monoclinic ZrO2 (space group P21/c, no. 14), Al–C defect pair (Al_Zr–C_O), lowest-energy configuration for each charge state by DFT (r2SCAN) (remark: not checked against measurements) => triple donor level (+3/+2) above E_v 2.28 eV, shift per unit pressure of the (+3/+2) defect level measured from the valence band edge, E_T − E_V -8 meV/GPa, shift per unit pressure of the (+3/+2) trap depth measured from the conduction band edge, E_C − E_T 9 meV/GPa
zinc-blende ZnS (space group F-43m), B on S's site by r²SCAN with HSE06 band edges (remark: the host's gap may be too narrow) => acceptor level (0/−1) above E_v 1.65 eV, acceptor level (0/−1) below E_c 1.73 eV, double acceptor level (−1/−2) above E_v 2.57 eV, double acceptor level (−1/−2) below E_c 0.80 eV
4H-SiC (space group P63mc, no. 186), Al–B defect pair (Al_Si–B_C), lowest-energy configuration for each charge state by hybrid DFT (HSE06) (remark: not checked against measurements) => acceptor level (0/−1) above E_v 1.01 eV, shift per unit pressure of the (0/-1) defect level measured from the valence band edge, E_T − E_V 1 meV/GPa, shift per unit pressure of the (0/-1) trap depth measured from the conduction band edge, E_C − E_T 1 meV/GPa
ordered In0.5Al0.5P (space group P-4m2, no. 115), Ge replacing Al by DD-RSH-CAM (remark: a charge may not be stable; this method missed its lab check) => donor level (+1/0) above E_v 2.00 eV, donor level (+1/0) below E_c 0.37 eV, acceptor level (0/−1) above E_v 2.19 eV, acceptor level (0/−1) below E_c 0.18 eV
tetragonal rutile SnO2, Nb–Zn defect pair (Nb_Sn–Zn_Sn), lowest-energy configuration for each charge state by hybrid DFT (HSE06) (remark: not checked against measurements) => donor level (+1/0) above E_v 0.43 eV, shift per unit pressure of the (+1/0) defect level measured from the valence band edge, E_T − E_V -6 meV/GPa, shift per unit pressure of the (+1/0) trap depth measured from the conduction band edge, E_C − E_T 61 meV/GPa
alpha-quartz SiO2, B–Mg defect pair (B_Si–Mg_Si), lowest-energy configuration for each charge state by DFT (r2SCAN) (remark: not checked against measurements) => double acceptor level (−1/−2) above E_v 2.38 eV, shift per unit pressure of the (-1/-2) defect level measured from the valence band edge, E_T − E_V -78 meV/GPa, shift per unit pressure of the (-1/-2) trap depth measured from the conduction band edge, E_C − E_T 171 meV/GPa
ordered AlSb0.5As0.5 (space group P-4m2, no. 115), Sn replacing As, atomically ordered alloy by DD-RSH-CAM (remark: not converged with the cell's size; spin-orbit coupling matters here, and is left out; a charge may not be stable; this method missed its lab check) => donor level (+1/0) above E_v 0.01 eV, donor level (+1/0) below E_c 1.41 eV
diamond-cubic Ge, Sb–vacancy pair (Sb_Ge–V_Ge), lowest-energy configuration for each charge state by hybrid DFT (HSE06) (remark: the spin is unsure) => acceptor level (0/−1) above E_v 0.18 eV, shift per unit pressure of the (0/-1) defect level measured from the valence band edge, E_T − E_V 3 meV/GPa, shift per unit pressure of the (0/-1) trap depth measured from the conduction band edge, E_C − E_T 48 meV/GPa
monoclinic HfO2 (space group P21/c, no. 14), Si at an interstitial site by DD-RSH-CAM (remark: a lower state may be missing; this method missed its lab check) => transition level (0/−2) above E_v 5.89 eV, transition level (0/−2) below E_c 0.95 eV
cubic SrTiO3, Au replacing Sr by DD-RSH-CAM (remark: spin-orbit coupling matters here, and is left out; less sure for a partly filled d or f shell; this method missed its lab check) => transition level (+1/−1) above E_v 2.09 eV, transition level (+1/−1) below E_c 2.17 eV
an extra Ti atom in amorphous LaAlO3, mean over cells' lowest sites by DFT (r2SCAN) (remark: not checked against measurements; a learned potential made the glass; charge or spin leaves the guest in some cells; inside a band) => donor level (+1/0) above E_v 4.31 eV
cubic La2O3 (space group Ia-3), interstitial Pd by r²SCAN with HSE06 band edges (remark: a lower state may be missing; less sure for a partly filled d or f shell; r2SCAN misplaces the host's 4f levels; a charge may not be stable; the host's gap may be too narrow) => triple donor level (+3/+2) above E_v 1.09 eV, triple donor level (+3/+2) below E_c 3.83 eV
ordered Sc0.125Al0.875N (space group Cm, no. 8), Mo at an interstitial site, atomically ordered alloy by G₀W₀@r²SCAN + r²SCAN relaxation energies (remark: a lower state may be missing; less sure for a partly filled d or f shell; the host's gap may be too narrow; not converged with the cell's size; not checked against measurements) => acceptor level (0/−1) above E_v 5.56 eV
rocksalt PbSe (space group Fm-3m, no. 225), Sb replacing Pb by DD-RSH-CAM + a hydrogenic model with r²SCAN's band mass (remark: spin-orbit coupling matters here, and is left out; this method missed its lab check) => donor level (+1/0) above E_v 0.54 eV, donor level (+1/0) below E_c 0.00 eV
InGaZnO4 (space group P2/m), Li on Zn's site next to Li on Zn's site, with its cations ordered, net spin 1 μB at charge +1 and 0 μB at charge 0 by HISS (remark: this method missed its lab check) => donor level (+1/0) above E_v 0.98 eV, donor level (+1/0) below E_c 3.07 eV
β-Ga2O3 (space group C2/m, no. 12), Ca–Mg defect pair (Ca_Ga–Mg_Ga), lowest-energy configuration for each charge state by HSEsol (remark: the pair may not be bound; its two charges lie on unlike sites or axes; not checked against measurements) => acceptor level (0/−1) above E_v 1.19 eV, shift per unit pressure of the (0/-1) defect level measured from the valence band edge, E_T − E_V 3 meV/GPa, shift per unit pressure of the (0/-1) trap depth measured from the conduction band edge, E_C − E_T 41 meV/GPa
zincblende CdTe (space group F-43m, no. 216), Al replacing Cd by r²SCAN+rVV10 with HSE06 band edges + a hydrogenic model with r²SCAN's band mass (remark: spin-orbit coupling matters here, and is left out; this method missed its lab check) => donor level (+1/0) above E_v 1.56 eV, donor level (+1/0) below E_c 0.01 eV [measured: CdTe (F-43m): defect level below the conduction band = 0.014 eV (for Al, donor on Cd site); CdTe (zincblende, F-43m): defect level below the conduction band = 14.05 meV, or 0.01405 eV (for Al, donor)]
zincite (ZnO), Os replacing Zn, overall spin moment 1 μB when the defect charge is +3, 0 μB when it is +2 by hybrid DFT (HSE06) => triple donor level (+3/+2) above E_v 0.98 eV, triple donor level (+3/+2) below E_c 1.56 eV
Si2CN4 (space group Aea2, no. 41), Mo at an interstitial site by hybrid DFT (HSE06) (remark: a lower state may be missing; less sure for a partly filled d or f shell; a charge may not be stable; the carriers may be the host's own; the host's gap may be too narrow; this method missed its lab check) => triple acceptor level (−2/−3) above E_v 5.35 eV, triple acceptor level (−2/−3) below E_c 0.43 eV, transition level (−3/−4) above E_v 5.45 eV, transition level (−3/−4) below E_c 0.33 eV
cubic diamond (C), C self-interstitial, overall spin moment 1 μB when the defect charge is +1, 0 μB when it is 0 by hybrid DFT (HSE06) (remark: the spin is unsure; may be a broken-symmetry spin state) => donor level (+1/0) above E_v 1.10 eV, donor level (+1/0) below E_c 4.19 eV
interstitial Sb in amorphous AlN, mean over the most stable site of each cell by DFT (r2SCAN) (remark: not checked against measurements; a learned potential made the glass) => triple donor level (+3/+2) above E_v 0.07 eV, double donor level (+2/+1) above E_v 0.38 eV, transition level (+1/−1) above E_v 2.09 eV
wurtzite GaN (space group P63mc, no. 186), Sc–N defect pair (Sc_Ga–N_i), lowest-energy configuration for each charge state by DD-r²SCAN (remark: not checked against measurements) => donor level (+1/0) above E_v 1.63 eV, shift per unit pressure of the (+1/0) defect level measured from the valence band edge, E_T − E_V -9 meV/GPa, shift per unit pressure of the (+1/0) trap depth measured from the conduction band edge, E_C − E_T 47 meV/GPa
ordered Ga0.125Al0.875N (space group Cm, no. 8), Nb replacing Al, ordered compound, not a random alloy, Wyckoff site 4b, 4 × N at d_avg = 1.89 Å by hybrid DFT (HSE06) (remark: less sure for a partly filled d or f shell; the host's gap may be too narrow) => double donor level (+2/+1) above E_v 2.71 eV, double donor level (+2/+1) below E_c 2.52 eV, donor level (+1/0) above E_v 3.50 eV, donor level (+1/0) below E_c 1.73 eV
ordered Mg0.25Zn0.75Se (space group P-43m, no. 215), B replacing Se, atomically ordered alloy by DD-RSH-CAM => triple donor level (+3/+2) above E_v 1.26 eV, triple donor level (+3/+2) below E_c 2.11 eV, transition level (+2/0) above E_v 1.32 eV, transition level (+2/0) below E_c 2.05 eV, acceptor level (0/−1) above E_v 1.84 eV, acceptor level (0/−1) below E_c 1.53 eV
bixbyite Y2O3, Zr–Zr defect pair (Zr_Y–Zr_Y), lowest-energy configuration for each charge state by hybrid DFT (HSE06) (remark: its two charges lie on unlike sites or axes; not checked against measurements) => acceptor level (0/−1) above E_v 5.43 eV, shift per unit pressure of the (0/-1) defect level measured from the valence band edge, E_T − E_V 24 meV/GPa, shift per unit pressure of the (0/-1) trap depth measured from the conduction band edge, E_C − E_T 5 meV/GPa
cubic Sc2O3 (space group Ia-3, no. 206), Pt replacing Sc, Wyckoff 24d, CN = 6 (O), d_avg = 2.12 Å by hybrid DFT (HSE06) (remark: spin-orbit coupling matters here, and is left out; less sure for a partly filled d or f shell; a charge may not be stable; the carriers may be the host's own; the host's gap may be too narrow) => triple donor level (+3/+2) above E_v 0.00 eV, triple donor level (+3/+2) below E_c 5.71 eV
trigonal LiNbO3, K at an interstitial site by DD-RSH-CAM (remark: a lower state may be missing; the guest may have taken a host atom's site; this method missed its lab check) => donor level (+1/0) above E_v 5.12 eV, donor level (+1/0) below E_c 1.08 eV
ordered In0.75Al0.25As (space group P-43m, no. 215), Pt replacing Al, atomically ordered alloy by r²SCAN+rVV10 with HSE06 band edges (remark: spin-orbit coupling matters here, and is left out; less sure for a partly filled d or f shell; a charge may not be stable; a lower state may be missing) => double donor level (+2/+1) above E_v 0.13 eV, double donor level (+2/+1) below E_c 0.91 eV
additional Sr atom in porous low-k organosilicate (SiCOH) containing two CH3 groups for every three Si, mean over the most stable site of each cell by DFT (r2SCAN) (remark: not checked against measurements; the glass is a bond-switching model) => transition level (+2/0) above E_v 3.72 eV
cristobalite-like GeSe2 (space group I-42d, no. 122), Ta at an interstitial site by hybrid DFT (HSE06) (remark: a lower state may be missing; spin-orbit coupling matters here, and is left out; less sure for a partly filled d or f shell; a charge may not be stable; the host's gap may be too narrow; this method missed its lab check) => triple acceptor level (−2/−3) above E_v 2.25 eV, triple acceptor level (−2/−3) below E_c 0.20 eV
3C-GaP, missing Ga atom, overall spin moment 2 μB when the defect charge is -1, 1 μB when it is -2 by DD-r²SCAN => double acceptor level (−1/−2) above E_v 0.89 eV, double acceptor level (−1/−2) below E_c 1.47 eV
InAl3P4 (space group P-43m), interstitial H, an ordered alloy by hybrid DFT (HSE06) (remark: a lower state may be missing; the host's gap may be too narrow) => transition level (+1/−1) above E_v 1.35 eV, transition level (+1/−1) below E_c 1.06 eV